## monoclinic HfO2 in P2_1/c, Ru in an interstitial position (Ru_i), charge +2, spin 1, about Ci symmetry, nucleus: Hf with 7 O at 2.02 to 2.29 Å, 4.73 Å from the atom with the most spin, mean of 2 alike
DD-PBE0 on HSE06 geometries results
remark: hardly checked against measurements for such a metal; the ground state is unsure; the isotropic part lacks core polarization
A_iso(¹⁷⁷Hf): 4.16 MHz
¹⁷⁷Hf anisotropic hyperfine parameter b (A∥ = a + 2b): 0.55 MHz

## NbCl5⁻ formation from gaseous NbCl5(CO) by electron-induced dipolar dissociation with loss of CO⁺
B2GP-PLYP-D3(BJ)//ωB97X-D3(BJ) results
remark: not checked against measurements
thermochemical threshold at 0 K: 11.33 eV

## hydrogen loss from adsorbed HCO (HCO* → CO* + H*) on the Mo/Si-terminated (110) slab of tetragonal MoSi2
optB88-vdW//rev-vdW-DF2 results
remark: not checked against measurements
energy of reaction with all species adsorbed separately: -0.19 eV

## bare Cu(111) slab, reaction [C6H4S]H* + RuO4 → [C6H4S]ORuO2(OH)* at a full inhibitor layer of benzenethiol (bound by PhSH → C6H5S* + ½ H2; 5.4 per nm²), 1.48 nm² cell, gas at 10 Pa
transition-state theory on rev-vdW-DF2//r2SCAN+rVV10 results
remark: not checked against measurements; the adsorbed precursor is ionized, so this holds only at about one per cell; with estimated vibrations
log10 of net reaction events per site per second at 150 °C, disregarding competing reactions: -1.4
log10 of net reaction events per site per second at 250 °C, disregarding competing reactions: -1.1
log10 of net reaction events per site per second at 350 °C, disregarding competing reactions: -1.7

## orthorhombic antipolar HfO2 (space group No. 61, Pbca) containing samarium on 18.8% of its cation sites and charge-balancing oxygen vacancies on 4.69% of its O sites, stress-free, one quasi-random Hf26Sm6O61 cell
HSE06 on r2SCAN+rVV10 geometries results
remark: not checked against measurements; the polar phase is strongly distorted; a more distorted form of the stress-free antipolar phase is lower
energy relative to the polar orthorhombic Pca2_1 phase: 8.3 meV per formula unit

## GaAs(110) clean surface, reaction P (adatom) + As (top layer) → P (top layer) + As (adatom) (an adatom's exchange into the top layer), 1.35 nm² cell
r2SCAN+rVV10 results
remark: not checked against measurements; a lower path may exist
activation barrier: 0.65 eV
backward reaction barrier: 0.70 eV

## F⁻ + C2HF3⁺ ion-pair channel of gas-phase CF3CHF under electron impact, parent molecule: 1,2,2,2-tetrafluoroethyl radical
B2GP-PLYP-D3(BJ)//ωB97X-D3(BJ) results
remark: not checked against measurements
thermochemical threshold at 0 K: 9.41 eV

## AlCl2F adsorbed on the Al-terminated Al3Ti(110) surface
optB88-vdW//rev-vdW-DF2 results
remark: the same calculation in rev-vdW-DF2 missed its lab check
adsorption energy E_ads (negative = bound): -2.13 eV
ΔE_form (ref. Al(s), HCl(g), HF(g), H2(g)): -5.68 eV

## bare W(110), N atom (in C8H23HfN4; bonded to 2 C and Hf) of reacted Hf(NMe2)4 (split into C8H23HfN4 (on W) and H (on W)), coverage 0.88 per nm²
r2SCAN+rVV10 results
remark: other products may be lower
r(N-C): 1.45 Å
r(N-Hf): 2.08 Å
height above the topmost non-hydrogen atom of the adsorbate-free surface: 4.7 Å

## gaseous C6H5Cl, name: chlorobenzene
binary-encounter-Bethe (BEB) theory on Hartree-Fock orbitals with an ωB97M-V threshold results
remark: not checked against measurements
electron energy at the peak of the ionisation cross section: 74 eV

## a-SiO2 (4.1 OH/nm²), reaction O-H* + Ru(C6H6)(chd) → O-Ru(C6H6)(chd·H)* (Ru(C6H6)(chd) = (benzene)(1,3-cyclohexadiene)ruthenium) at a full inhibitor layer of (dimethylamino)trimethylsilane (bound by SiMe3(NMe2) + H* → SiC3H9* + C2H7N; 2.8 per nm²), 1.45 nm² cell, gas at 10 Pa
transition-state theory on optB88-vdW//r2SCAN+rVV10 results
remark: not checked against measurements; a spectator ligand has slipped on or left its metal; one patch of a glass that a learned potential made; the slab has a lower form; with estimated vibrations
Arrhenius E_a of the reaction from the adsorbed state at 250 °C: 3.36 eV
log10 k_fwd (k_fwd in s⁻¹, adsorbed reactant) at 250 °C: -19.9
log10 of the back-reaction rate constant in s⁻¹ at 250 °C: 10.1
log10 of the one-way (forward) rate per site in s⁻¹ at 250 °C, with no reverse reaction: -26.5

## η2-CuAl in C2/m
LAK results
remark: not checked against measurements
resistivity–mean free path product ρλ, xx component along a, constant-λ approximation: 14.9 ×10⁻¹⁶ Ω m²
ρ·λ figure of merit along b (yy, constant mean free path): 11.0 ×10⁻¹⁶ Ω m²
zz component of the ρλ product, constant mean free path approximation: 12.2 ×10⁻¹⁶ Ω m²
ρ_xz λ in the constant-mean-free-path approximation: 1.98 ×10⁻¹⁶ Ω m²
ρλ averaged over directions at constant λ: 12.3 ×10⁻¹⁶ Ω m²

## substitutional W at a top-layer Al site of the Al-terminated γ-TiAl(110) surface, indices of the four-atom cell
rev-vdW-DF2 results
remark: this method missed its lab check on pure metals
substitution energy E_sub (W on the Al site, elemental solid reference states): 2.05 eV
E_seg (vs. equivalent site 5.5 Å deep, negative when this site is preferred): 1.14 eV

## 4-atom Ir nucleus on a Mo(110) substrate, unreacted with the surface
DFT (PBEsol) results
remark: the same calculation in r2SCAN+rVV10 missed its lab check
energy of the heaped or upright form less the flat-lying form: 2.46 eV

## 4H-SiC in P6_3mc, Cl in an interstitial position (Cl_i)
hybrid DFT (HSE06) results
remark: a lower state may be missing; a charge may not be stable; the host's gap may be too narrow; this method missed its lab check
(+/0) thermodynamic transition level above the valence band edge: 2.81 eV
(+/0) thermodynamic transition level below the conduction band edge: 0.33 eV
(0/-) thermodynamic transition level above the valence band edge: 2.91 eV
(0/-) thermodynamic transition level below the conduction band edge: 0.23 eV

## reaction NH3 + Si(OH)(OSiH3)3 → Si(NH2)(OSiH3)3 + H2O in aqueous solution, undissociated molecules at 1 mol/L in pure water, no explicit solvent
r2SCAN-D4/SMD//B3LYP-D4 results
remark: checked against only a few measurements
free energy of reaction ΔG_r (T = 25 °C): 46.9 kJ/mol

## polar orthorhombic (Pca21) ZrO2 with Al on 6.25% of the cation sites and Ta on 6.25% of the cation sites, stress-free, one quasi-random Zr28Al2Ta2O64 cell
r2SCAN+rVV10 results
effective coordination number (ECN) of Al: 5.7
average bond length of Al: 1.962 Å
effective coordination number (ECN) of Zr: 6.6
average bond length of Zr: 2.137 Å
effective coordination number (ECN) of Ta: 6.4
average bond length of Ta: 2.033 Å

## O-site F dopant in a-InGaZnO4, mean over 3 sites with 3 In + 1 Ga around the defect's anion, Fermi level at the conduction band minimum, against ½F2 and ½O2
hybrid DFT (HSE06) results
remark: a learned potential made the glass; not checked against measurements; some sites trap no further electrons; some of its traps are shallow in r2SCAN, and may ionise in a larger cell
energy required to form the defect in charge state -1: 1.43 eV

## Ti vacancy in a stack of amorphous HfO2 between TiN(001) electrodes, in the electrode's outer plane at interface 1, at a site bonded to 5 N + 1 O, 8.6×10¹³ per cm²
DFT (PBEsol) results
remark: one site in one model; not checked against measurements
formation energy at the electrode's Fermi level (against hcp Ti): 4.69 eV

## gas-phase protolysis Cu(iPr-amd) + HCl → CuCl + HiPr-amd, HiPr-amd: N,N'-diisopropylacetamidine, iPr-amd: N,N'-diisopropylacetamidinate
collision theory for hard spheres 5 Å across results
remark: not checked against measurements; no saddle was found, and the real rate may be far lower; the pair may be trapped as a complex
base-10 logarithm of an upper limit to the limiting high-pressure rate constant k_∞ in cm³ molecule⁻¹ s⁻¹ at 100 °C: -9.4
base-10 logarithm of an upper limit to the limiting high-pressure rate constant k_∞ in cm³ molecule⁻¹ s⁻¹ at 200 °C: -9.3
base-10 logarithm of an upper limit to the limiting high-pressure rate constant k_∞ in cm³ molecule⁻¹ s⁻¹ at 300 °C: -9.3
base-10 logarithm of an upper limit to the limiting high-pressure rate constant k_∞ in cm³ molecule⁻¹ s⁻¹ at 400 °C: -9.3

## β-Si3N4 in P6_3/m, B substituting for Si (BSi), in its lowest form at each charge
hybrid DFT (HSE06) results
remark: the supercell may bias an open shell's anisotropy; it may have changed its form; not checked against measurements
E_form(ε_biax = +2%) − E_form(ε_biax = 0), (001) plane, q = 0: -1 meV

## Si(100)(2×1) with 0.5 ML OH and 0.5 ML H paired on each dimer, with OH confined to one side of the row
PBEsol ΔSCF on r2SCAN+rVV10 geometries results
silicon 2p3/2 ionisation energy (interior line, approx. 6 Å below the surface, relative to vacuum, calibrated against a single measured line): 103.71 eV

## gaseous Se(SMe), name: (methanethiolato)selenium
ωB97M-V//ωB97X-D3(BJ) results
remark: not checked against measurements
ionization energy (adiabatic): 8.50 eV

## KGa in Pnma, r2SCAN structure, axes b < c < a
r2SCAN + Boltzmann transport with a constant mean free path results
remark: not checked against measurements
three-axis average of the transverse orbital MR at a field-mean free path product of 100 T nm: 7.4 %
three-axis average of the transverse orbital MR at a field-mean free path product of 1000 T nm: 110 %
three-axis-averaged longitudinal orbital magnetoresistance at Bλ = 100 T·nm: 4.1 %
three-axis-averaged longitudinal orbital magnetoresistance at Bλ = 1000 T·nm: 40 %

## 4H-SiC (space group P6₃mc) in which As replaces 2.08% of the C atoms (1.0×10²¹ cm⁻³), periodic array of neutral dopants, site beside 4 Si (hexagonal), at the undoped r2SCAN lattice, site symmetry 3m, no spin-orbit coupling
LAK on r2SCAN geometries results
remark: not checked against measurements; another form is close in energy, and other methods may prefer it
valence-band shift ΔE_v relative to the undoped crystal, aligned at the host cores: 0.030 eV
VBM spectral weight: 95 %
As-projected weight of the valence-band edge: 4.4 %
CBM shift upon doping, with host-core alignment: -0.118 eV
band-unfolding weight of the CBM state: 99 %
As contribution to the conduction band minimum: 1.9 %

## F⁻-induced scission of the Ge-H bond of Ge(GeH3)2(OH)-H (a Ge model cluster) in water, 3 further explicit waters, etchant at 1 mol/L, direct path with no adduct
ωB97M-V/SMD//B3LYP-D4 results
remark: this method missed its lab check; no saddle was found, so a constrained structure stands in for it
electronic energy of the first transition state relative to the separated reactants (Ge-F forms and Ge-H breaks): 83.7 kJ/mol

## SiO2 on Si0.75Ge0.25(001) with the in-plane lattice parameter of the Si0.75Ge0.25 fixed to that of Si, Si dangling bond (backed by two Si and one Ge, a centre of the Pb family) near the interface, 0.9 Å into the Si0.75Ge0.25 from interface 1, total charge +1, reaction: Si-H + H on an anion → bare Si + H2
DFT (r2SCAN) results
remark: one path at one site in one model; the reactants have a lower arrangement; a lower spin state wasn't relaxed; the same calculation in HSE06 missed its lab check
forward reaction barrier: 0.54 eV
ΔE = E_final − E_initial: 0.20 eV

## gas-phase dissociative electron attachment e⁻ + SiCl4(PMe3) → SiCl3(PMe3) + Cl⁻
PBE0-D3(BJ)//ωB97X-D3(BJ) results
remark: not checked against measurements
thermochemical threshold at 0 K: 0.56 eV

## the gas-phase protolysis Ir(MeCp)(cod) + HCl → Ir(cod)Cl + MeCpH, MeCpH: 1-methylcyclopentadiene, cod: 1,5-cyclooctadiene
transition-state theory with Eckart tunneling on ωB97M-V//ωB97X-D3(BJ) results
remark: this method missed its lab check on rates
log10 of the high-pressure-limit rate constant (cm³ molecule⁻¹ s⁻¹) at 100 °C: -28.3
log10 of the high-pressure-limit rate constant (cm³ molecule⁻¹ s⁻¹) at 200 °C: -25.2
log10 of the high-pressure-limit rate constant (cm³ molecule⁻¹ s⁻¹) at 300 °C: -23.2
log10 of the high-pressure-limit rate constant (cm³ molecule⁻¹ s⁻¹) at 400 °C: -21.8

## single Si vacancy in the near-interface region of Si3N4 on (001)-oriented Si, 3.8 Å into the Si from interface 2, at a site bonded to 4 Si
hybrid DFT (HSE06) results
remark: one site in one model; a nearby site is lower; a lower state of another sort isn't counted; includes a wider rearrangement of the stack; not converged with the cell's size; this method missed its lab check
effective U for charge state +1: 0.28 eV

## Ru(EtCp)2 adsorbed on Ru(0001) precovered with 3.8 NH per nm², 1.59 nm² cell
rev-vdW-DF2 results
remark: this method missed its lab check on clean surfaces
adsorption energy E_ads (negative = bound): -0.97 eV
ΔΔE_ads vs. clean surface (positive = weaker binding): 0.49 eV

## gas-phase reaction SiCl4(SMe2) → SiCl4 + Me2S
ωB97M(2)//PBE0-D3(BJ) results
remark: not checked against measurements; a ligand is only loosely held
bond dissociation enthalpy (BDE) at 298 K: 9.8 kJ/mol